1. tetragonal WO$_2$F (P4/mmm): r2SCAN+rVV10 smallest principal value of ħω_p 3.32 eV, solar absorptance of a flat surface 27 %, localised surface plasmon Q factor (−ε$_1$/ε$_2$) for 633 nm light 8.63, reflectance at 633 nm 70 %, luminous transmittance in daylight (10 nm film) 94 %, difference in reflectivity between polarization directions at a wavelength of 633 nm 70 points